Computed values

Formula, Symmetry, Case, Method, Remark, Result
PbHgS2, I4/mcm, -, DFT-r2SCAN, -, volume 23.0 Å³ per atom
gamma-TiAl, -, +1.2% isotropic strain within the (100) plane, MEAM (force field), without LO-TO splitting, highest zone-center phonon 375 cm⁻¹